First-principles data

| crystal | symmetry | functional | mean Bader basin volume (Cr) [Å³] | mean Bader basin volume (Ni) [Å³] | mean Bader basin volume (Rh) [Å³] |
|---|---|---|---|---|---|
| Cr₂Ni₅Rh | Immm | r2SCAN | 10.3 | 11.5 | 14.9 |